First-principles data

Task: estimate the PBE result for NiCoAsP (P3m1, #156) (3 + 3 superlattice).
Answer: density 7.024 g/cc, mean NN distance 2.349 Å, lattice parameter a 3.489 Å, c-axis lattice parameter 15.04 Å, average distance from As to its 6 nearest neighbors 2.403 Å and average distance from P to its 6 nearest neighbors 2.344 Å